{"compound": "*MoOI₂ → *MoOI + *I over Mo(111)", "method": "optB88-vdW//rev-vdW-DF2", "remark": "this method puts whole depositions too far uphill; a bond is so stretched that an adsorbate may be little more than its pieces", "reaction energy (each species adsorbed separately) [eV]": -0.20}